Formula; Space group; Method; Energy of mixing ΔE_mix (reference states: Ti3Pd3Ge2Si and Ti3Pt3Ge2Si, both in space group P-62m) [meV per atom]
Pt2PdTi3Ge2Si; Amm2, no. 38; DFT-r2SCAN; -5.226